Simulation summary

With r2SCAN meta-GGA, we obtain for C14 YMg2 [P63/mmc] a rate of change of the top mode's frequency with pressure of 10.0 cm-1/GPa, a Grüneisen constant of the highest-frequency vibration of 1.38, a minimum mode Grüneisen parameter for frequencies at or above 50 cm-1 of 0.8 and a bulk modulus of 45 GPa.
Calculations on Rb2PtSe2 [Immm, No. 71] with r2SCAN+rVV10 and r2SCAN yield a frequency of the strongest IR mode of 215 cm⁻¹, an integrated IR intensity (strongest peak) of 137 km/mol, an IR intensity summed over all modes of 308 km/mol and a largest ω_LO among the polar modes of 230 cm⁻¹.
With r2SCAN meta-GGA, we obtain for BiRuSe [P2_1/c, No. 14] (temp. 600 K) a 50% thermal conductivity accumulation frequency at 100 nm grain size of 60 cm⁻¹ and a 90% thermal conductivity accumulation frequency at 100 nm grain size of 140 cm⁻¹.
Experimentally, Pb4(CO3)Cl6·H2O (P21/m) has a density of 5.71 g/cm³ (barstowite, measured specific gravity). Calculations on Pb4(CO3)Cl6·H2O [P2_1/m, No. 11] with r2SCAN+rVV10 yield an energy above the convex hull of 0.0 meV/atom, a cohesive energy (E_coh) of 4.02 eV per atom, a ρ of 5.89 g/cc and a formation energy with SOC of -1.345 eV per atom.
With r2SCAN meta-GGA, we obtain for KCrSe2 [R-3m, No. 166] (temp. 600 K) a 100 × F_cubic/F_harmonic at classical thermal displacements of 26, a percent of heat-carrying phonon scattering due to four-phonon processes of 20 and a coherence contribution to lattice thermal conductivity in percent of 5.
Calculations on MgHg2CdS4 [I-42m] (at 300 K) with r2SCAN+rVV10 yield a 50% thermal conductivity accumulation frequency at 100 nm grain size of 54 cm⁻¹ and a 90% thermal conductivity accumulation frequency at 100 nm grain size of 94 cm⁻¹.
With r2SCAN+U, we obtain for CrTiVO6 [P4_2nm, No. 102] (remark: has imaginary modes) a most negative vibrational frequency of the lattice of -151 cm⁻¹ and a max. phonon frequency of 806 cm⁻¹.
Calculations on holes in RbAsF6 [R-3] with HSE06 with spin–orbit coupling (remark: The holes are so heavy that they may hop rather than move in bands, which the calculation assumes) yield a maximum PF/τ at 300 K of 6.3 ×10¹⁰ W/(m K² s), a maximum PF/τ at 600 K of 6.6 ×10¹⁰ W/(m K² s) and a maximum PF/τ at 900 K of 5.9 ×10¹⁰ W/(m K² s).
Calculations on AgCo2F6 [P-1, No. 2] with r2SCAN+U yield a vibrational contribution to the free energy at 50 K of 44 meV/atom, a vibrational contribution to the free energy at 100 K of 42 meV/atom, a vibrational contribution to the free energy at 200 K of 28 meV/atom, a vibrational contribution to the free energy at 298 K of 5 meV/atom, a vibrational contribution to the free energy at 600 K of -106 meV/atom and a vibrational contribution to the free energy at 1000 K of -311 meV/atom.
With r2SCAN meta-GGA, we obtain for MnGaSe3 [Pnma, No. 62] (temp. 300 K) (remark: metallic, and in good metals electrons carry most of the heat; the lattice part leaves out scattering by electrons, so may be too high) a κ_L along a of 1.2 W m-1 K-1, a b-direction phonon thermal conductivity k_ph of 4.2 W m-1 K-1 and a lattice thermal conductivity along the c axis of 1.2 W m-1 K-1.
Calculations on Al8SbAs7 [F-43m, No. 216] (temp. 300 K) with r2SCAN meta-GGA yield a median heat-carrier MFP of 420 nm, a median v_g (heat carriers) of 2.9 km/s and a thermal-conductivity-weighted median phonon lifetime of 130 ps.
Calculations on negative charge carriers (e⁻) in Bi3O3(AsO4) [R3m, No. 160] with HSE06 with spin–orbit coupling yield a Seebeck coefficient S at T = 900 K and doping concentration 1e+18 cm⁻³ of -730 μV K⁻¹, a Seebeck coefficient S at T = 900 K and doping concentration 1e+19 cm⁻³ of -532 μV K⁻¹, a Seebeck coefficient S at T = 900 K and doping concentration 1e+20 cm⁻³ of -334 μV K⁻¹ and a Seebeck coefficient S at T = 900 K and doping concentration 1e+21 cm⁻³ of -139 μV K⁻¹.
With r2SCAN+rVV10 and PBEsol+U, we obtain for Mn2Ga2S5 [P-3m1, No. 164] a largest ω_LO among the polar modes of 448 cm⁻¹.
With r2SCAN with spin–orbit coupling, we obtain for hole transport in CuPt-ordered InGaP2 [R3m, No. 160] a Seebeck coefficient S at T = 300 K and doping concentration 1e+18 cm⁻³ of 472 μV K⁻¹, a Seebeck coefficient S at T = 300 K and doping concentration 1e+19 cm⁻³ of 284 μV K⁻¹, a Seebeck coefficient S at T = 300 K and doping concentration 1e+20 cm⁻³ of 126 μV K⁻¹ and a Seebeck coefficient S at T = 300 K and doping concentration 1e+21 cm⁻³ of 45 μV K⁻¹.
Calculations on CuF3 [R-3c, No. 167] with r2SCAN meta-GGA yield an average frequency weighted by the Cu partial VDOS of 284 cm⁻¹ and an average frequency weighted by the F partial VDOS of 321 cm⁻¹.
With r2SCAN+U, we obtain for CuMnTeO6 [P4_2nm, No. 102] (temp. 300 K) a κ_L along a of 9.6 W m-1 K-1, a b-direction phonon thermal conductivity k_ph of 9.6 W m-1 K-1 and a lattice thermal conductivity along the c axis of 11 W m-1 K-1.